Calculated properties

Crystal & Symmetry & System & Method & Mean distance to the nearest neighbour [Å] & Shortest distance from B to its first shell of neighbours [Å] & Longest distance from B to its first shell of neighbours [Å] \\
\hline
BNbO4 & I41/amd & +4.5% shear, axes [110] and [001] & GGA-PBE & 1.571 & 1.467 & 1.488 \\